DFT results

* ordered VRhAs<sub>0.75</sub>P<sub>0.25</sub> (space group Pm, monoclinic): HSE06 hybrid DFT computed bandgap energy 0.00 eV
* PdNiAu6 (space group I4/mmm), -1% biaxial strain in the (001) plane: DFT (PBEsol) computed bandgap energy 0.00 eV
* Rh-Au-Sn compound Rh<sub>4</sub>AuSn<sub>3</sub> (space group P4/mmm, tetragonal): BEEF-vdW computed bandgap energy 0.00 eV
* B4P3Sb (space group Amm2): GFN1-xTB (tight binding) computed bandgap energy 1.03 eV
* SnSi<sub>4</sub>C (space group Imm2, orthorhombic), -2.4% biaxial strain parallel to (001): r2SCAN meta-GGA computed bandgap energy 0.00 eV
* SrCrF<sub>6</sub> (strontium chromium fluoride) (space group R-3m, rhombohedral): mBEEF computed bandgap energy 0.00 eV
* post-aragonite CaCO3 (space group Pmmn), at 8 GPa: DFT-LDA computed bandgap energy 4.17 eV
* La-Au-Pd-Ga compound LaAu<sub>2</sub>PdGa<sub>2</sub> (space group P-3m1, trigonal): DFT (PBEsol) computed bandgap energy 0.00 eV